1. CH3CH2O* on CH2CHCH2-precovered Mo(110), 2.7 CH2CHCH2 nm⁻², 1.12 nm² surface supercell: optB88-vdW//rev-vdW-DF2 (remark: the same calculation in rev-vdW-DF2 missed its lab check on clean surfaces) formation energy (against CH4(g), H2O(g) and H2(g)) -0.04 eV, change in adsorption energy from the clean surface (positive if weaker) 0.23 eV
2. Al(CH3CH(CH2)CH3)3Cl adsorbed on Al-terminated RuAl(100): optB88-vdW//rev-vdW-DF2 (remark: the same calculation in rev-vdW-DF2 missed its lab check) formation energy (against Al(s), CH4(g), HCl(g) and H2(g)) 3.76 eV
3. Al/Rh-terminated RhAl(110) with adsorbed N(CH3)2: RPBE//rev-vdW-DF2 (remark: the same calculation in rev-vdW-DF2 missed its lab check) formation energy (against CH4(g), NH3(g) and H2(g)) 2.56 eV
4. CCHCHCCCH2CH2CO adsorbed on Ru(0001): optB88-vdW//rev-vdW-DF2 (remark: the same calculation in rev-vdW-DF2 missed its lab check) formation energy (against CH4(g), H2O(g) and H2(g)) 7.10 eV